Computed values

With DFT-r2SCAN, we obtain for ZrTi3Rh6 (P2_1/m) a 4d orbital population per Zr atom (occupied states) of 2.9, an E_F-referenced center of mass of the occupied Zr 4d partial DOS of -2.84 eV, a 3d orbital population per Ti atom (occupied states) of 2.7, an E_F-referenced center of mass of the occupied Ti 3d partial DOS of -2.85 eV, a 4d orbital population per Rh atom (occupied states) of 8.3 and an E_F-referenced center of mass of the occupied Rh 4d partial DOS of -3.08 eV.
Calculations on C8H20Cl4N2Pb (P2_1/c) with r²SCAN+rVV10 shifted to the HSE06 gap yield a refractive index nearly perpendicular to (100) at a wavelength of 589 nm of 1.75, a refractive index at 589 nm for light polarized along b of 1.78 and a n at 589 nm along the indicatrix axis 8° from the crystallographic c axis of 1.79.
With r²SCAN+U shifted to the HSE06 gap, we obtain for Li4UF8 (Pnma) a direct absorption edge (α = 1 μm⁻¹) of 4.73 eV, a calculated absorption onset energy minus bandgap of 1.20 eV, a direct absorption edge (α = 10 μm⁻¹) of 7.23 eV, a direct optical absorption coefficient α at λ = 589 nm of 0.00 per μm and an ideal PCE at 0.5 μm absorber thickness (direct transitions only) of 0.2 %.
Calculations on Ce2Sb (I4/mmm) with r²SCAN+rVV10 yield an imaginary dielectric function ε_2 (interband only) at 0.5 eV of 53, an imaginary dielectric function ε_2 (interband only) at 0.75 eV of 39, an imaginary dielectric function ε_2 (interband only) at 1 eV of 23, an imaginary dielectric function ε_2 (interband only) at 1.25 eV of 19, an imaginary dielectric function ε_2 (interband only) at 1.5 eV of 15 and an imaginary dielectric function ε_2 (interband only) at 2 eV of 13.
Calculations on Sc2MgIr2 (Immm) with DFT-r2SCAN yield a stiffness coefficient c11 of 174 GPa, a stiffness coefficient c12 of 107 GPa, a stiffness coefficient c13 of 90.3 GPa, a stiffness coefficient c22 of 270 GPa, a stiffness coefficient c23 of 72.8 GPa and a stiffness coefficient c33 of 184 GPa.
Calculations on C6H8N2O6 (P-1) with r²SCAN+rVV10 yield a calculated minimum direct energy gap of 3.02 eV.
With DFT-r2SCAN, we obtain for Mg2Ni2Zn (P4/mbm) a maximum ρλ over the transport axes of 11.1 ×10⁻¹⁶ Ω m².
Calculations on MnRh3Al2 (P-3m1) with DFT-r2SCAN yield an imaginary dielectric function ε_2 (interband only) at 0.5 eV of 24, an imaginary dielectric function ε_2 (interband only) at 0.75 eV of 22, an imaginary dielectric function ε_2 (interband only) at 1 eV of 19, an imaginary dielectric function ε_2 (interband only) at 1.25 eV of 22, an imaginary dielectric function ε_2 (interband only) at 1.5 eV of 22 and an imaginary dielectric function ε_2 (interband only) at 2 eV of 18.